Crystal, Symmetry, Case, Theory, Remark, Result
PH3 on the 2×1 reconstructed Si(100) surface terminated by one Cl per dimer atom, -, "coverage 0.85 per nm², intact", rev-vdW-DF2//r2SCAN+rVV10, not checked against measurements, adsorption energy (negative if bound) -0.14 eV
the gas-phase dissociative electron attachment e⁻ + Se(CF3)Cl → SeCl⁻ + CF3, -, -, CCSD(T)//ωB97X-D3(BJ), not checked against measurements, thermochemical threshold energy at 0 K 0.09 eV
beta-Ga2O3, -, "Mg–H complex (Mg(Ga)–H(i)), charge +1, spin 1/2, on the Ga site with 6 O at a mean 2.00 Å, about C1 symmetry, nucleus: Ga with 6 O at 1.93 to 2.11 Å, 2.11 Å from the atom with the most spin", r2SCAN on HSE06 geometries, the isotropic part lacks core polarization; in a test radical the isotropic part was over 25% off the all-electron value, isotropic ⁶⁹Ga hyperfine coupling a -40.0 MHz; axial ⁶⁹Ga hyperfine coupling b (A∥ = a + 2b) -0.64 MHz
cleavage of the Ge–O bond by HCl in water for the Ge(OH)3-OSiH3 cluster model of oxidized SiGe, -, "3 further explicit waters, etchant at 1 mol/L, its parts already together, associative path", ωB97M-V/SMD//B3LYP-D4, this method missed its lab check, "Gibbs energy of the reactant complex relative to the separated reactants (25 °C) 13.3 kJ/mol; Gibbs energy of the first transition state relative to the separated reactants (Ge-Cl forms, 25 °C) 27.3 kJ/mol; Gibbs energy of the first intermediate relative to the separated reactants (adduct, 25 °C) 20.7 kJ/mol; Gibbs energy of the second transition state relative to the separated reactants (2 H transfers, 25 °C) 28.9 kJ/mol; Gibbs energy of the second intermediate relative to the separated reactants (adduct, 25 °C) 28.1 kJ/mol; Gibbs energy of the third transition state relative to the separated reactants (Ge-O breaks, 25 °C) 30.3 kJ/mol"
amorphous In-Zn-O with In:Zn = 1:5, -, "O atom (bonded to 4 Zn at 1.93 to 2.03 Å), defect-free, quenched sample 2", r²SCAN, such values missed their lab check; a learned potential made the glass, quadrupole coupling C_Q of ¹⁷O -2.14 MHz; field-gradient asymmetry η 0.41
gas-phase reaction InMe2(vinyl) → InHMe2 + C2H2, -, -, ωB97M-V//PBE0-D3(BJ), not checked against measurements, activation enthalpy at 298 K (one step) 213.9 kJ/mol; Gibbs energy of activation at 298 K and 1 bar (one step) 218 kJ/mol; Gibbs energy of activation at 500 K and 1 bar (one step) 218 kJ/mol; Gibbs energy of activation at 700 K and 1 bar (one step) 218 kJ/mol
Ag, "Fm-3m, cubic", S_Ag at the ISF on the (111) plane, PBEsol on rescaled r2SCAN geometries (VASP), not checked against measurements, "segregation energy (on the site nearest the fault plane, negative if bound) -0.079 eV"
ScAuGe, "P63mc, hexagonal", r2SCAN structure, r²SCAN, "its Fermi surface is small, so slight doping could change this greatly", ballistic conductance per area (across the (0001) plane) 0.0465 ×10¹⁵ S/m²; ballistic conductance per area (across the (10-10) plane) 0.0505 ×10¹⁵ S/m²; ballistic conductance per area (across the (11-20) plane) 0.0499 ×10¹⁵ S/m²; ballistic conductance per area (across the (10-11) plane) 0.0507 ×10¹⁵ S/m²